Computed values

ZnMgO2 [No. 156]
functional: PET-MAD-S 1.6 (machine-learned potential)
relative energy E_rel (reference: P-6m2 structure): 1.11 meV per atom

HfS [No. 216]
functional: MACE-MPA-0 (machine-learned potential)
relative energy E_rel (reference: P-6m2 structure): 576.4 meV per atom